When hexagonal LiBa2AuP2 (P-6m2, #187) is calculated with hybrid DFT (HSE06), the computed smallest direct band-gap energy E_g,dir is 0.38 eV.
When Ba2AcBiO6 (I4/m) is calculated with DFT (r2SCAN), the heat of formation is -2.55 eV/atom.
We ran DFT (r2SCAN) on orthorhombic Eu3Mg (Immm, #71) and found that its maximum on-site magnetic moment is 7.23 μ_B, its magnetization is 1.85 T, its absolute value of the spin polarization at E_F is 26 % and its ferromagnetic stabilization energy relative to the lowest competing magnetic order is 26 meV per magnetic atom.
When hexagonal nickel monosilicide (NiSi) (P6_3/mmc, #194) is calculated with DFT-PBE, the net spin moment is 0.00 μB/atom.
When cubic LiRhP (F-43m, #216) is calculated with DFT-PBE, the density ρ is 5.58 g/cm³, the E_hull (compound itself excluded from the hull) is 133 meV atom⁻¹, the atomization energy per atom is 4.22 eV/atom and the electronic density of states at the Fermi level N(E_F) is 0.49 per eV per atom.
We ran DFT (r2SCAN) on triclinic Na2BaGe4 (P1, #1) and found that its density ρ is 3.80 g/cm³ and its atomization energy per atom is 3.12 eV/atom.
We ran DFT-PBE on rhombohedral lithium hexafluorophosphate (LiPF6) (R-3, #148) and found that its density ρ is 2.62 g/cm³, its E_hull (compound itself excluded from the hull) is -44 meV atom⁻¹ and its atomization energy per atom is 4.23 eV/atom. When it is measured, the density is 2.84 g/cm³.
When trigonal CaBe2P2 (P-3m1, #164) is calculated with DFT (r2SCAN), the G is 65.5 GPa and the Young modulus is 156 GPa.
We ran DFT (r2SCAN) on tetragonal Li2PdGeO4 (P4/nmm, #129) (NSP calculation) and found that its computed bandgap energy is 1.70 eV.
When triclinic Mn2Fe3Ti3O12 (P1, #1) is calculated with r²SCAN+U, the maximum on-site magnetic moment is 4.13 μ_B, the magnetization is 0.77 T and the ferromagnetic stabilization energy relative to the lowest competing magnetic order is -71.2 meV per magnetic atom.
When LiReO3 (R3c) is calculated with r²SCAN+rVV10, the maximum on-site magnetic moment is 0.63 μ_B, the magnetization is 0.00 T, the absolute value of the spin polarization at E_F is 0.0 % and the ferromagnetic stabilization energy relative to the lowest competing magnetic order is -38 meV per magnetic atom.
When tetragonal Hf5BeTe2 (I4/mcm, #140) is calculated with r²SCAN+rVV10, the V/N is 19.7 Å3/atom.
We ran r²SCAN+rVV10 with independent particles and HSE06's gap, at 589 nm on hexagonal RbCuS (P6_3/mmc, #194) (gap: HSE06, wavelength: 589, thickness: 500) and found that its refractive index n (λ = 589 nm) is 2.38 and its birefringence at 589 nm is 0.394.
When Pb6Cu2Sn2Se9 (C2/m) is calculated with DFT (r2SCAN), the density ρ is 7.50 g/cm³ and the atomization energy per atom is 3.35 eV/atom.
When CrB4 (Pnnm) is calculated with DFT-PBE, the G is 263 GPa and the Young modulus is 596 GPa.
We ran r²SCAN+U on monoclinic lanthanum cobalt manganite (La2CoMnO6) (C2/m, #12) and found that its heat of formation is -2.84 eV/atom.
We ran r²SCAN+U on α-manganese orthosilicate and found that its maximum altermagnetic spin splitting is 0.19 eV, its average AM spin splitting is 0.018 eV and its energy of the lowest non-altermagnetic order relative to the lowest altermagnetic order is 2.2 meV per magnetic atom.
When spinel Ho2CdS4 is calculated with G₀W₀@r²SCAN (remark: 4f levels left out), the smallest direct quasiparticle gap from G0W0 on top of r2SCAN is 2.70 eV and the E_g,dir − E_g (G0W0 on r2SCAN) is 0.00 eV.
We ran DFT (r2SCAN) on tetragonal Mn2Au3 (I4/mmm, #139) and found that its G is 35 GPa and its Young modulus is 95 GPa.
When tetragonal RbTlCrF4 (I-4m2, #119) is calculated with r²SCAN+U, the net spin moment is 0.00 μB/atom.
When orthorhombic Cs2PdI5Br (Fmm2, #42) is calculated with r²SCAN+rVV10, the computed bandgap energy is 0.42 eV.
When orthorhombic NiFeCrO4 (Imma, #74) is calculated with DFT (r2SCAN), the V/N is 10.1 Å3/atom.
When orthorhombic Ba5PtTlGe (Fmmm, #69) is calculated with DFT-PBE, the net spin moment is 0.00 μB/atom.
We ran DFT (r2SCAN) on cubic Sr2CaTeO6 (Fm-3m, #225) and found that its heat of formation is -2.57 eV/atom.